Task: estimate the vdW-DF3-opt2 result for Ir3Ge (space group I4/mcm, tetragonal).
Answer: formation energy -0.1 eV per atom

Q: What does r2SCAN+D3(BJ)-ATM give for rubidium hexafluorobromate(V) (RbBrF6) (space group R-3m, rhombohedral)?
A: The calculated band gap is 4.2 eV.

Task: estimate the WC result for SrMg2InSn (space group I4mm, tetragonal).
Answer: density of states within about 0.2 eV of the Fermi level 0.269 states/eV per atom

Task: estimate the vdW-DF2 result for TaMoSe3Te (space group P3m1, trigonal).
Answer: calculated band gap 0.0 eV

Task: estimate the TM result for BaCaNiSbO6 (space group F-43m, cubic).
Answer: volume 12 Å³ per atom

Task: estimate the r²SCAN result for Zr2Nb (space group I4/mmm, tetragonal) (constrained to the Ta2Nb lattice).
Answer: calculated band gap 0.0 eV

Q: What does GGA-PBEsol give for CsRbNa2S2 (space group P4mm, tetragonal)?
A: The hole mass (harmonic mean over directions) is 1.246 m_e, the shear modulus (Hill average) is 11.72 GPa, the Young's modulus (Hill average) is 30.18 GPa, the elastic constant C11 is 43.82 GPa and the elastic constant C12 is 8.26 GPa.

Task: estimate the PET-MAD-S 1.6 (machine-learned potential) result for VTaP2 (space group Pmc21).
Answer: bulk modulus 153 GPa

Q: What does r2SCAN+SOC give for Sc2Te (space group I4/mmm)?
A: The volume is 23 Å³ per atom.

Task: estimate the r2SCAN+D3(BJ) result for BaAlAgGe2 (space group I-4m2).
Answer: volume 22 Å³ per atom

Q: What does r²SCAN give for SrAg2Te2 (space group P-3m1, trigonal)?
A: The volume is 29 Å³ per atom.

Task: estimate the PET-OMat-S (machine-learned potential) result for Pt2CuAs (space group Fm-3m, cubic).
Answer: lowest optical phonon at the zone centre (negative if imaginary) 89.85 cm⁻¹